Calculated properties

clean Mo(110), reaction C6H13* → C6H12 + H* at a full inhibitor layer of hexanethiol (bound by HexSH → C6H13* + S* + ½ H2; 2.6 per nm²), supercell area of 1.54 nm² / optB88-vdW//r²SCAN+rVV10 (remark: r2SCAN+rVV10 missed its lab check on layers' densities and losses) / activation energy E<sub>a</sub>: 0.34 eV / ΔE<sub>r</sub> (products adsorbed on the surface): 0.06 eV / energy of reaction to the separated products: 1.28 eV / desorption energy of the gaseous by-product: 1.22 eV
Ga<sub>2</sub>O<sub>3</sub> with an amorphous structure, Ga atom (bonded to 4 O; 3.39 Å from the defect) at interstitial H (charge +1; as a hydroxyl; nearest metals Ga at 2.4 Å, Ga at 2.6 Å, Ga at 2.6 Å, Ga at 3.1 Å and Ga at 3.4 Å) / r²SCAN (remark: not checked against measurements; a learned potential made the glass; includes a lasting rearrangement of the glass; without the cell's charged background, about 0.2 eV higher per unit of positive charge; with the core hole its sign may differ) / Ga 1s BE shift (initial state only) vs. mean Ga BE of the defect-free film: 0.10 eV / ΔE<sub>B</sub>(Ga 1s, initial state) with respect to the same site in the defect-free cell: 0.03 eV
clean Ru(0001), reaction GaMe3 → GaMe2* + Me* (dissociative adsorption), surface supercell of 1.01 nm² / RPBE//r²SCAN+rVV10 (remark: not checked against measurements; other bonds change too) / energy change on going from the separated reactants to the product: -1.03 eV
TiSi<sub>2</sub> [Fddd, #70], interstitial He atom, another low-lying configuration, helium surrounded by 2 titanium and 1 silicon atoms, 1.34 Å from the nearest silicon position in the pristine host / PBEsol on rescaled r²SCAN geometries (remark: not checked against measurements) / E − E<sub>ref</sub> (no ZPE, ref. = most stable site in r2SCAN, with He adjacent to 1 Ti + 2 Si and host Si moved off-lattice): -0.10 eV
gas-phase dissociative ionization e⁻ + Mg(NH2)(OtBu) → Mg(NH2) + OtBu⁺ (rearranged) + 2 e⁻ / B2GP-PLYP-D3(BJ)//ωB97X-D3(BJ) (remark: not checked against measurements) / thermochemical reaction threshold ΔE(0 K): 10.05 eV
the reaction Pt(CH3)(CO)2* → Pt(CH3)(CO)* + CO* on Si-terminated PtSi(011) (axes b < a < c) / optB88-vdW//rev-vdW-DF2 (remark: the same calculation in rev-vdW-DF2 missed its lab check) / barrier height from the adsorbed reactant to the transition state: 0.24 eV
amorphous In-Ga-Zn-O (In:Ga:Zn = 2:1:1), O atom (neighbours Ga at 1.82 Å (which has 4 O), Zn at 1.99 Å (4 O), In at 2.09 Å (5 O); 2.85 Å from the defect) at an O vacancy (charge +2; the missing O was bonded to 2 In and 1 Ga; nearest metals In at 2.2 Å, Ga at 2.9 Å, Zn at 3.2 Å, In at 3.4 Å and Ga at 3.8 Å) / HSE06 on r²SCAN geometries (remark: such values missed their lab check; a learned potential made the glass) / oxygen-17 quadrupolar coupling C_Q: 5.91 MHz / quadrupolar asymmetry: 0.19
InGaZnO<sub>4</sub> with an amorphous structure, O atom (bonded to 1 In and 2 Ga; 2.30 Å from the defect) at interstitial H (charge +1; as a hydroxyl; nearest metals Ga at 2.4 Å, Zn at 2.5 Å, Zn at 2.7 Å, Zn at 2.8 Å and Ga at 2.9 Å) / LAK on r²SCAN geometries (remark: such values missed their lab check; a learned potential made the glass; includes a lasting rearrangement of the glass) / oxygen-17 quadrupolar coupling C_Q: 4.72 MHz
clean Cu(111), reaction [C4H9S]* + Hf(NEtMe)4 → NEtMe* + [C4H9S]Hf(NEtMe)3* (Hf(NEtMe)4 = tetrakis(ethylmethylamido)hafnium) at a full inhibitor layer of butanethiol (bound by BuSH → C4H9S* + ½ H2; 6.1 per nm²), less one molecule per cell,, supercell area of 1.48 nm² / r²SCAN+rVV10 (remark: not checked against measurements; a product has no bond to the surface, and might desorb; a surface atom is drawn up, over an unknown barrier) / energy of the adsorbed products relative to the separated reactants: 1.96 eV
gaseous Ru(NMe2)2, name: bis(dimethylamido)ruthenium / ωB97M-V without VV10//ωB97X-D3(BJ) / μ<sub>tot</sub>: 0.83 D
an isolated pair of neutral Li and In atoms, lowest electronic state found, head-on collision, by centre-of-mass energy / scalar-relativistic LDA (remark: not checked against measurements) / r<sub>min</sub>(E = 1000 eV): 0.3297 Å / r<sub>min</sub>(E = 3000 eV): 0.1974 Å
the gas-phase reaction Ir(C5Me5)(C2H4)2 + H2 → IrH(C2H4)2 + C5Me5H / ωB97M(2)//PBE0-D3(BJ) (remark: not checked against measurements) / enthalpy change of the reaction at 298 K: 245.1 kJ/mol
a-HfO<sub>2</sub> with a surface OH coverage of 6.7 per nm², dichlorobis(cyclopentadienyl)hafnium adsorbed on a full inhibitor layer of acetylacetone (enol) (bound by Hacac + OH* → C5H7O2* + H2O; 3.3 per nm²), less one molecule per cell,, supercell area of 1.19 nm² / ωB97M-V//r²SCAN+rVV10 (remark: not checked against measurements; one patch of a glass that a learned potential made) / adsorption energy of the intact molecule, negative when bound: -0.78 eV
β-Si<sub>3</sub>N<sub>4</sub>(0001) with 6.0 OH/nm² and 6.0 NH/nm², reaction O-H* + MoO2(acac)2 → O-MoO2(acac)* + Hacac (MoO2(acac)2 = bis(acetylacetonato)dioxomolybdenum), 1.50 nm² surface unit cell, gas-phase pressure of 10 Pa / transition-state theory on optB88-vdW//r²SCAN+rVV10 (remark: r2SCAN+rVV10 missed its lab check on sticking probabilities; the slab has a lower form) / common logarithm of the net per-site reaction rate in s⁻¹ at 150 °C, competition from other reactions ignored: 4.1 / common logarithm of the net per-site reaction rate in s⁻¹ at 250 °C, competition from other reactions ignored: 4.1 / common logarithm of the net per-site reaction rate in s⁻¹ at 350 °C, competition from other reactions ignored: 3.6 / common logarithm of the net per-site reaction rate in s⁻¹ at 450 °C, competition from other reactions ignored: 2.8
amorphous SiO2 with 4.1 OH per nm², reaction [C4H12NSi]* + Mo(CO)6 → [C4H12NSi]Mo(CO)5* + CO at a full inhibitor layer of bis(dimethylamino)dimethylsilane (bound by SiMe2(NMe2)2 + H* → SiC4H12N* + C2H7N; 2.1 per nm²), 1.45 nm² cell, gas at 10 Pa / transition-state theory on optB88-vdW//r²SCAN+rVV10 (remark: not checked against measurements; one patch of a glass that a learned potential made; the slab has a lower form; with estimated vibrations) / common logarithm of the net per-site reaction rate in s⁻¹ at 150 °C, competition from other reactions ignored: -11.9 / common logarithm of the net per-site reaction rate in s⁻¹ at 250 °C, competition from other reactions ignored: -9.6 / common logarithm of the net per-site reaction rate in s⁻¹ at 350 °C, competition from other reactions ignored: -8.0
gas-phase negative ion formation via e⁻ + HfHF<sub>3</sub> → HfF<sub>3</sub>⁻ + H / PBE0-D3(BJ)//ωB97X-D3(BJ) (remark: not checked against measurements) / thermochemical reaction threshold ΔE(0 K): 2.14 eV